Ru on Ti's site in rutile TiO2 [P42/mnm] (charge +2, spin 1, about C2 symmetry, nucleus: Ru with 6 O at 1.80 to 2.07 Å, part of the defect and with the most spin) was studied in HSE06 (remark: transition-metal guests' couplings missed their lab check; the orbital term is left out, and may be large), where its principal ¹⁰¹Ru hyperfine coupling constant of smallest magnitude equals 40.7 MHz, its principal ¹⁰¹Ru hyperfine coupling constant (intermediate in magnitude) equals 82.4 MHz, its A(¹⁰¹Ru) principal component of largest magnitude equals 88.2 MHz and its core-polarization contribution to the ¹⁰¹Ru Fermi-contact hyperfine term equals 21.2 MHz.